Computed values

scalar-relativistic r2SCAN predicts that the beryllium–tungsten neutral-atom pair in isolation (lowest electronic state found, head-on collision, by centre-of-mass energy) (remark: not checked against measurements; lacks spin-orbit coupling, which matters here) has a minimum interatomic separation R<sub>min</sub> in a collision at 1 eV of 1.740 Å, a minimum interatomic separation R<sub>min</sub> in a collision at 3 eV of 1.562 Å, a minimum interatomic separation R<sub>min</sub> in a collision at 10 eV of 1.297 Å, a minimum interatomic separation R<sub>min</sub> in a collision at 30 eV of 1.041 Å and a minimum interatomic separation R<sub>min</sub> in a collision at 100 eV of 0.791 Å. scalar-relativistic Hartree-Fock predicts that an isolated pair of neutral He and Cd atoms (lowest electronic state found, head-on collision, by centre-of-mass energy) (remark: not checked against measurements) has a minimum interatomic separation R<sub>min</sub> in a collision at 1 eV of 2.010 Å, a minimum interatomic separation R<sub>min</sub> in a collision at 3 eV of 1.580 Å, a minimum interatomic separation R<sub>min</sub> in a collision at 10 eV of 1.212 Å, a minimum interatomic separation R<sub>min</sub> in a collision at 30 eV of 0.933 Å, a minimum interatomic separation R<sub>min</sub> in a collision at 100 eV of 0.650 Å and a minimum interatomic separation R<sub>min</sub> in a collision at 300 eV of 0.4486 Å. scalar-relativistic CCSD(T) predicts that the vanadium–silver neutral-atom pair in isolation (lowest electronic state found, head-on collision, by centre-of-mass energy) (remark: not checked against measurements; less sure, as one determinant describes the pair poorly) has a minimum interatomic separation R<sub>min</sub> in a collision at 1 eV of 1.953 Å and a minimum interatomic separation R<sub>min</sub> in a collision at 3 eV of 1.814 Å. scalar-relativistic Hartree-Fock gives an isolated pair of neutral V and Mn atoms (lowest electronic state found, head-on collision, by centre-of-mass energy) (remark: not checked against measurements) a minimum interatomic separation R<sub>min</sub> in a collision at 10 eV of 1.498 Å, a minimum interatomic separation R<sub>min</sub> in a collision at 30 eV of 1.157 Å, a minimum interatomic separation R<sub>min</sub> in a collision at 100 eV of 0.888 Å, a minimum interatomic separation R<sub>min</sub> in a collision at 300 eV of 0.690 Å, a minimum interatomic separation R<sub>min</sub> in a collision at 1000 eV of 0.508 Å and a minimum interatomic separation R<sub>min</sub> in a collision at 3000 eV of 0.3417 Å. scalar-relativistic CCSD(T) gives an isolated pair of neutral Be and V atoms (lowest electronic state found, head-on collision, by centre-of-mass energy) (remark: not checked against measurements; less sure, as one determinant describes the pair poorly) a minimum interatomic separation R<sub>min</sub> in a collision at 10 eV of 1.161 Å. scalar-relativistic PBE0 predicts that an isolated pair of neutral Be and B atoms (lowest electronic state found, head-on collision, by centre-of-mass energy) (remark: not checked against measurements) has a minimum interatomic separation R<sub>min</sub> in a collision at 1 eV of 1.325 Å, a minimum interatomic separation R<sub>min</sub> in a collision at 3 eV of 1.219 Å, a minimum interatomic separation R<sub>min</sub> in a collision at 10 eV of 1.009 Å, a minimum interatomic separation R<sub>min</sub> in a collision at 30 eV of 0.716 Å, a minimum interatomic separation R<sub>min</sub> in a collision at 100 eV of 0.4468 Å and a minimum interatomic separation R<sub>min</sub> in a collision at 300 eV of 0.2816 Å. scalar-relativistic LDA gives the zinc–iodine neutral-atom pair in isolation (lowest electronic state found, head-on collision, by centre-of-mass energy) (remark: not checked against measurements) a minimum interatomic separation R<sub>min</sub> in a collision at 1 eV of 1.908 Å, a minimum interatomic separation R<sub>min</sub> in a collision at 3 eV of 1.805 Å, a minimum interatomic separation R<sub>min</sub> in a collision at 10 eV of 1.612 Å, a minimum interatomic separation R<sub>min</sub> in a collision at 30 eV of 1.381 Å, a minimum interatomic separation R<sub>min</sub> in a collision at 100 eV of 1.110 Å and a minimum interatomic separation R<sub>min</sub> in a collision at 300 eV of 0.882 Å. scalar-relativistic ωB97M-V gives the aluminum–manganese neutral-atom pair in isolation (lowest electronic state found, head-on collision, by centre-of-mass energy) (remark: not checked against measurements) a minimum interatomic separation R<sub>min</sub> in a collision at 1 eV of 2.020 Å, a minimum interatomic separation R<sub>min</sub> in a collision at 3 eV of 1.745 Å, a minimum interatomic separation R<sub>min</sub> in a collision at 10 eV of 1.432 Å, a minimum interatomic separation R<sub>min</sub> in a collision at 30 eV of 1.163 Å, a minimum interatomic separation R<sub>min</sub> in a collision at 100 eV of 0.899 Å and a minimum interatomic separation R<sub>min</sub> in a collision at 300 eV of 0.658 Å. scalar-relativistic LDA gives the oxygen–iron neutral-atom pair in isolation (lowest electronic state found, head-on collision, by centre-of-mass energy) (remark: not checked against measurements) a minimum interatomic separation R<sub>min</sub> in a collision at 1000 eV of 0.3747 Å and a minimum interatomic separation R<sub>min</sub> in a collision at 3000 eV of 0.2332 Å. scalar-relativistic CCSD(T) predicts that the arsenic–lanthanum neutral-atom pair in isolation (lowest electronic state found, head-on collision, by centre-of-mass energy) (remark: not checked against measurements) has a minimum interatomic separation R<sub>min</sub> in a collision at 1 eV of 1.975 Å, a minimum interatomic separation R<sub>min</sub> in a collision at 3 eV of 1.896 Å, a minimum interatomic separation R<sub>min</sub> in a collision at 10 eV of 1.725 Å, a minimum interatomic separation R<sub>min</sub> in a collision at 30 eV of 1.498 Å, a minimum interatomic separation R<sub>min</sub> in a collision at 100 eV of 1.199 Å and a minimum interatomic separation R<sub>min</sub> in a collision at 300 eV of 0.924 Å. scalar-relativistic LDA gives the antimony–gold neutral-atom pair in isolation (lowest electronic state found, head-on collision, by centre-of-mass energy) (remark: not checked against measurements) a minimum interatomic separation R<sub>min</sub> in a collision at 1000 eV of 0.765 Å and a minimum interatomic separation R<sub>min</sub> in a collision at 3000 eV of 0.563 Å. scalar-relativistic Hartree-Fock predicts that the fluorine–niobium neutral-atom pair in isolation (lowest electronic state found, head-on collision, by centre-of-mass energy) (remark: not checked against measurements) has a minimum interatomic separation R<sub>min</sub> in a collision at 1 eV of 1.462 Å, a minimum interatomic separation R<sub>min</sub> in a collision at 3 eV of 1.405 Å, a minimum interatomic separation R<sub>min</sub> in a collision at 10 eV of 1.273 Å, a minimum interatomic separation R<sub>min</sub> in a collision at 30 eV of 1.088 Å, a minimum interatomic separation R<sub>min</sub> in a collision at 100 eV of 0.857 Å and a minimum interatomic separation R<sub>min</sub> in a collision at 300 eV of 0.661 Å. scalar-relativistic Hartree-Fock gives the beryllium–phosphorus neutral-atom pair in isolation (lowest electronic state found, head-on collision, by centre-of-mass energy) (remark: not checked against measurements) a minimum interatomic separation R<sub>min</sub> in a collision at 1 eV of 1.618 Å, a minimum interatomic separation R<sub>min</sub> in a collision at 3 eV of 1.486 Å, a minimum interatomic separation R<sub>min</sub> in a collision at 10 eV of 1.231 Å, a minimum interatomic separation R<sub>min</sub> in a collision at 30 eV of 0.938 Å, a minimum interatomic separation R<sub>min</sub> in a collision at 100 eV of 0.631 Å and a minimum interatomic separation R<sub>min</sub> in a collision at 300 eV of 0.4305 Å. scalar-relativistic LDA predicts that the chromium–bromine neutral-atom pair in isolation (lowest electronic state found, head-on collision, by centre-of-mass energy) (remark: not checked against measurements) has a minimum interatomic separation R<sub>min</sub> in a collision at 1000 eV of 0.554 Å and a minimum interatomic separation R<sub>min</sub> in a collision at 3000 eV of 0.3866 Å. scalar-relativistic MP2 gives an isolated pair of neutral Ca and Cs atoms (lowest electronic state found, head-on collision, by centre-of-mass energy) (remark: not checked against measurements) a minimum interatomic separation R<sub>min</sub> in a collision at 1 eV of 3.157 Å, a minimum interatomic separation R<sub>min</sub> in a collision at 3 eV of 2.527 Å, a minimum interatomic separation R<sub>min</sub> in a collision at 30 eV of 1.575 Å, a minimum interatomic separation R<sub>min</sub> in a collision at 100 eV of 1.191 Å, a minimum interatomic separation R<sub>min</sub> in a collision at 300 eV of 0.886 Å and a minimum interatomic separation R<sub>min</sub> in a collision at 1000 eV of 0.612 Å. scalar-relativistic LDA gives the silicon–scandium neutral-atom pair in isolation (lowest electronic state found, head-on collision, by centre-of-mass energy) (remark: not checked against measurements) a minimum interatomic separation R<sub>min</sub> in a collision at 1000 eV of 0.4338 Å and a minimum interatomic separation R<sub>min</sub> in a collision at 3000 eV of 0.278 Å. scalar-relativistic MP2 predicts that the arsenic–cesium neutral-atom pair in isolation (lowest electronic state found, head-on collision, by centre-of-mass energy) (remark: not checked against measurements) has a minimum interatomic separation R<sub>min</sub> in a collision at 1 eV of 2.356 Å, a minimum interatomic separation R<sub>min</sub> in a collision at 3 eV of 2.084 Å, a minimum interatomic separation R<sub>min</sub> in a collision at 10 eV of 1.793 Å, a minimum interatomic separation R<sub>min</sub> in a collision at 30 eV of 1.516 Å, a minimum interatomic separation R<sub>min</sub> in a collision at 100 eV of 1.199 Å and a minimum interatomic separation R<sub>min</sub> in a collision at 300 eV of 0.925 Å. scalar-relativistic MP2 gives the vanadium–germanium neutral-atom pair in isolation (lowest electronic state found, head-on collision, by centre-of-mass energy) (remark: not checked against measurements) a minimum interatomic separation R<sub>min</sub> in a collision at 1 eV of 1.796 Å, a minimum interatomic separation R<sub>min</sub> in a collision at 3 eV of 1.688 Å, a minimum interatomic separation R<sub>min</sub> in a collision at 10 eV of 1.485 Å, a minimum interatomic separation R<sub>min</sub> in a collision at 100 eV of 1.002 Å, a minimum interatomic separation R<sub>min</sub> in a collision at 300 eV of 0.759 Å and a minimum interatomic separation R<sub>min</sub> in a collision at 1000 eV of 0.532 Å. scalar-relativistic CCSD(T) gives the hydrogen–iridium neutral-atom pair in isolation (lowest electronic state found, head-on collision, by centre-of-mass energy) (remark: not checked against measurements) a minimum interatomic separation R<sub>min</sub> in a collision at 300 eV of 0.373 Å, a minimum interatomic separation R<sub>min</sub> in a collision at 1000 eV of 0.2243 Å and a minimum interatomic separation R<sub>min</sub> in a collision at 3000 eV of 0.1307 Å. scalar-relativistic Hartree-Fock gives an isolated pair of neutral Li and I atoms (lowest electronic state found, head-on collision, by centre-of-mass energy) (remark: not checked against measurements) a minimum interatomic separation R<sub>min</sub> in a collision at 1000 eV of 0.3402 Å and a minimum interatomic separation R<sub>min</sub> in a collision at 3000 eV of 0.2063 Å. scalar-relativistic CCSD(T) predicts that the nitrogen–cadmium neutral-atom pair in isolation (lowest electronic state found, head-on collision, by centre-of-mass energy) (remark: not checked against measurements) has a minimum interatomic separation R<sub>min</sub> in a collision at 1000 eV of 0.4407 Å and a minimum interatomic separation R<sub>min</sub> in a collision at 3000 eV of 0.2835 Å. scalar-relativistic LDA gives the boron–manganese neutral-atom pair in isolation (lowest electronic state found, head-on collision, by centre-of-mass energy) (remark: not checked against measurements) a minimum interatomic separation R<sub>min</sub> in a collision at 1000 eV of 0.3106 Å and a minimum interatomic separation R<sub>min</sub> in a collision at 3000 eV of 0.1896 Å. scalar-relativistic LDA gives the arsenic–hafnium neutral-atom pair in isolation (lowest electronic state found, head-on collision, by centre-of-mass energy) (remark: not checked against measurements; lacks spin-orbit coupling, which matters here) a minimum interatomic separation R<sub>min</sub> in a collision at 1 eV of 1.771 Å, a minimum interatomic separation R<sub>min</sub> in a collision at 3 eV of 1.716 Å, a minimum interatomic separation R<sub>min</sub> in a collision at 10 eV of 1.585 Å, a minimum interatomic separation R<sub>min</sub> in a collision at 30 eV of 1.388 Å and a minimum interatomic separation R<sub>min</sub> in a collision at 100 eV of 1.126 Å. scalar-relativistic Hartree-Fock gives the zirconium–technetium neutral-atom pair in isolation (lowest electronic state found, head-on collision, by centre-of-mass energy) (remark: not checked against measurements) a minimum interatomic separation R<sub>min</sub> in a collision at 3000 eV of 0.4731 Å.